Computed values

Formula	Space group	Case	Theory	Spin polarisation in the vicinity of the Fermi level [%]
YbHg	Pm-3m	Ti substituting for Yb, 1 in 16	DFT-PBEsol	0.94